Simulation summary

| Compound | Symmetry | Method | Specific heat at constant volume at 298 K [kJ/(kg K)] |
|---|---|---|---|
| Ca4P2O | I4/mmm | r²SCAN | 0.660 |
| Mg2Te3 | C2/c, No. 15 | r2SCAN+rVV10 | 0.277 |